Simulation summary

Within HSE06, Ti on Al's site in alpha-AlF3 (space group R-3c) (remark: this charge state isn't settled) is found to have a nearest-neighbour Ti–F distance, charge state +1 of 1.85 Å, a Δr(Ti) from the lattice site, q = +1 of 0.00 Å, a nearest-neighbour Ti–F distance, charge state 0 of 1.92 Å, a Δr(Ti) from the lattice site, q = 0 of 0.00 Å, a nearest-neighbour Ti–F distance, charge state -1 of 2.04 Å and a Δr(Ti) from the lattice site, q = -1 of 0.00 Å. Interstitial Ti in CaF2 (space group Fm-3m) was studied in DD-RSH-CAM (remark: the guest may have taken a host atom's site), where its nearest-neighbour Ti–F distance, charge state +4 equals 1.87 Å and its nearest-neighbour Ti–F distance, charge state +3 equals 1.94 Å.